First-principles data

formula  symmetry  method  remark  formation energy referenced to the P4/nmm phases of HfTaNb and HfMoNb [meV atom⁻¹]
Hf$_{2}$TaMoNb$_{2}$  Imma  TM  doubtful: it includes the strain energy of another functional's geometry  17.25
Hf$_{4}$Ta$_{3}$MoNb$_{4}$  I4mm  DFT-LDA  doubtful: it includes the strain energy of another functional's geometry  7.112